Computed values

Crystal & Case & Method & Remark & Result \\
\hline
surface dissociation step TiCl$_3$* + * → TiCl$_2$* + Cl* on N/Ti-terminated TiN(100) & - & optB88-vdW//rev-vdW-DF2 & this method puts whole depositions too far uphill & reaction energy at infinite separation of the adsorbed species 0.49 eV \\
α-quartz SiO2(0001) with 9.7 geminal silanols per nm² & etch step (*O)2SiF2 + HCl(g) + H2O(g) → (*O)SiClF2 + *OH + H2O(g) (HCl breaking the Si-O back bond, with H2O as the proton's relay), 1.44 nm² cell & HSE06-D3(BJ)//r2SCAN+rVV10 with a ωB97M-V cluster correction & not checked against measurements & energy of reaction for infinitely separated reactants and products 0.69 eV; energy of the adsorbed products relative to the separated reactants 0.12 eV \\
HCN* dissociation to CN* + H* at the (0001) surface of cobalt & - & r2SCAN+rVV10//rev-vdW-DF2 & not checked against measurements & reaction energy at infinite separation of the adsorbed species -0.04 eV \\
transfer of PF$_2$ from adsorbed Mo(PF$_2$) to the Mo(110) surface, leaving a Mo adatom & - & r2SCAN+rVV10//rev-vdW-DF2 & this method puts whole depositions too far uphill & reaction energy at infinite separation of the adsorbed species -0.13 eV \\
the reaction SiH2N(CH3)2* → SiHN(CH3)2* + H* on Si-terminated hexagonal MoSi2(10-11) & - & RPBE//rev-vdW-DF2 & not checked against measurements; the surface itself rearranges & reaction energy at infinite separation of the adsorbed species -0.51 eV \\
surface reaction CH$_3$NCH$_2$_ads → CH$_3$N_ads + CH$_2$_ads at the Ni/Si-terminated (111) surface of NiSi & - & r2SCAN+rVV10//rev-vdW-DF2 & not checked against measurements & reaction energy at infinite separation of the adsorbed species -0.36 eV \\
the reaction W(C2H4)* → W* + C2H4* on W(110) & - & RPBE//rev-vdW-DF2 & this method puts whole depositions too far uphill & reaction energy at infinite separation of the adsorbed species -0.16 eV \\
elementary step CHCHCCHCH* → CHCHCCHC* + H* over the silicon-terminated (021) facet of C49-phase TiSi$_2$ (axis convention a < c < b) & - & optB88-vdW//rev-vdW-DF2 & not checked against measurements & reaction energy at infinite separation of the adsorbed species 0.29 eV \\
surface reaction H$_2$O(ads) + I(ads) → HI(ads) + OH(ads) on Si-terminated PtSi(011) (lattice parameters b < a < c) & - & optB88-vdW//rev-vdW-DF2 & not checked against measurements & reaction energy at infinite separation of the adsorbed species 0.29 eV \\
non-crystalline Si$_3$N$_4$ with 4.3 surface NH$_2$ and 4.3 surface NH per square nanometer & reaction RuCpEt(CO)2 → Ru(C5H5)Et(CO)* + CO (RuCpEt(CO)2 = dicarbonyl(cyclopentadienyl)(ethyl)ruthenium), simulation cell cross-section 1.16 nm² & rev-vdW-DF2//r2SCAN+rVV10 & not checked against measurements; its edge-sharing tetrahedra may be unusually reactive; one patch of a glass that a learned potential made; the slab has a lower form & reaction energy to the adsorbed products, relative to the separated reactants 0.53 eV; reaction energy including product desorption, relative to the separated reactants 0.80 eV; desorption energy of the gaseous by-product 0.27 eV \\
Al(CH$_3$)F$_2$* dissociation to Al(CH$_3$)F* + F* at the (0001) surface of ruthenium & - & RPBE//rev-vdW-DF2 & this method puts whole depositions too far uphill & reaction energy at infinite separation of the adsorbed species 0.92 eV \\
non-crystalline SiCN hydrogenated to 39 at.% H (cell formula Si$_{36}$N$_{22}$C$_{28}$H$_{54}$) & reaction Si-CH3 + HF → Si-F + CH4 of one molecule with one Si-CH3 bond, at one 1.87 Å bond taken as typical, where the attacked silicon bonds to 1 H and 3 C and the departing carbon to 3 H and 1 Si, making angles of 105°, 113° and 114° with the bond & r2SCAN+rVV10 & this method missed its lab check on reaction energies; the glass is a bond-switching model & overall reaction energy from the separated molecule and glass to the reacted glass and gaseous by-product (negative if exothermic) -1.66 eV \\
Si-terminated Ge(001)-(2×1), clean apart from the reaction site, with Si as the top atomic layer & reaction H* + H* → H2(g) (recombinative desorption) at neighbouring atoms of two dimers in one row (Si-H and Si-H), periodic surface cell, 2.56 nm² & rev-vdW-DF2//r2SCAN+rVV10 & not checked against measurements; a bare dimer is flat rather than buckled in some state; a state with two lone dangling bonds may have a lower, spin-polarized form & reaction energy to the separated products 1.42 eV; ΔE$_{rxn}$ (adsorbed products, before desorption) 1.82 eV \\
the reaction AlBr2* → AlBr* + Br* on Al-terminated Al3Ti(110) & - & optB88-vdW//rev-vdW-DF2 & this method puts whole depositions too far uphill & reaction energy at infinite separation of the adsorbed species 0.32 eV \\
CCCHCHO* dissociation to CHCHCC* + O* at the (111) surface of copper & - & optB88-vdW//rev-vdW-DF2 & not checked against measurements & reaction energy at infinite separation of the adsorbed species 0.99 eV \\
InGaZnO$_4$ in non-crystalline form & reaction Ga-O + HF → Ga-F + H-O of one molecule with one Ga-O bond, one scissile bond (1.91 Å, chosen for a low TS), attacked Ga center bound to 5 O, leaving-group O to 2 Ga and 1 In at 104° and 105° to the scissile bond & r2SCAN on r2SCAN+rVV10 geometries & the same calculation in r2SCAN+rVV10 missed its lab check on reaction energies; a learned potential made the glass; other bonds change too; the search is unsure in glasses with a metal; the molecule falls apart with no barrier & net reaction energy E$_{rxn}$ (reference: molecule in vacuum and empty glass matrix, negative values favorable) -1.01 eV \\
H loss from Ta(NH)F* to give TaNF* and H* on the N-terminated (10-11) facet of epsilon-TaN & - & r2SCAN+rVV10//rev-vdW-DF2 & this method puts whole depositions too far uphill & reaction energy at infinite separation of the adsorbed species -0.78 eV \\
amorphous Al$_2$O$_3$ surface bearing 7.2 OH groups per nm² & reaction [C6H4N3]* + MoO2Cl2 → Cl* + [C6H4N3]MoO2Cl at a full inhibitor layer of benzotriazole (bound by benzotriazole + OH* → C6H4N3* + H2O; 3.6 per nm²), less one molecule per cell,, simulation cell cross-section 1.11 nm² & optB88-vdW//r2SCAN+rVV10 & not checked against measurements; one patch of a glass that a learned potential made; the slab has a lower form & reaction energy to the adsorbed products, relative to the separated reactants -0.21 eV; reaction energy including product desorption, relative to the separated reactants 0.96 eV \\
reaction of adsorbed TiCl$_4$ with adsorbed AlI$_2$ to give adsorbed AlClI$_2$ and adsorbed TiCl$_3$ on Al-terminated γ-TiAl(110) & - & rev-vdW-DF2 & this method puts whole depositions too far uphill & reaction energy at infinite separation of the adsorbed species 0.38 eV \\
the reaction Ni(tmeda)* → Ni(CH3N(CH3)CH2CHN(CH3)CH3)* + H* on Si-terminated NiSi2(111) & tmeda: tetramethylethylenediamine & RPBE//rev-vdW-DF2 & this method puts whole depositions too far uphill & reaction energy at infinite separation of the adsorbed species 0.30 eV \\
the reaction CHCHCHCHCCHC* + O* → CCHCHCHCCHC* + OH* on Ni(111) & - & optB88-vdW//rev-vdW-DF2 & not checked against measurements & reaction energy at infinite separation of the adsorbed species 0.09 eV \\
the reaction cyclo[CH2CH2CH2CH2CH]* → cyclo[CH2CH2CH2CHCH]* + H* on Co/Si-terminated CoSi2(110) & - & RPBE//rev-vdW-DF2 & not checked against measurements & reaction energy at infinite separation of the adsorbed species -0.13 eV \\
amorphous HfO$_2$ surface bearing 6.7 OH groups per nm² & reaction Hf(NEtMe)4 → HfC12H32N4(H)* (in which the surface's O-H bond parts, with what it took from the surface in brackets; Hf(NEtMe)4 = tetrakis(ethylmethylamido)hafnium) at a full inhibitor layer of butylphosphonic acid (bound by BuPO3H2 + OH* → PC4H10O3* + H2O; 3.3 per nm²), less one molecule per cell,, simulation cell cross-section 1.19 nm² & rev-vdW-DF2//r2SCAN+rVV10 & not checked against measurements; one patch of a glass that a learned potential made & reaction energy to the adsorbed products, relative to the separated reactants -1.70 eV \\
reaction AlH2(acac)* → AlH2* + acac* on Al-terminated θ-CuAl2(001) & acac: acetylacetonate & rev-vdW-DF2 & this method puts whole depositions too far uphill; the surface itself rearranges & reaction energy at infinite separation of the adsorbed species 0.22 eV \\